First-principles data

Crystal, System, Method, Remark, Areal density of contacts from the film's O to the electrode's Ru [per nm²], Shortest length of contacts from the film's O to the electrode's Ru [Å], Mean length of contacts from the film's O to the electrode's Ru [Å], Areal density of contacts from the film's Hf to the electrode's Ru [per nm²], Shortest length of contacts from the film's Hf to the electrode's Ru [Å], Mean length of contacts from the film's Hf to the electrode's Ru [Å]
polar Pca2_1 HfO2(111) slab between the (0001) faces of two ruthenium electrodes shorted together, "6 cation planes thick, hcp Ru strained to fit the film, abrupt single-domain model, polarization counted from cubic fluorite, with 1/2 O removed for each outermost cation at its top interface, polarized away from the top interface, at the interface that the polarization points away from", r²SCAN+rVV10, not checked against measurements, 6.7, 2.08, 2.22, 35.7, 2.76, 3.23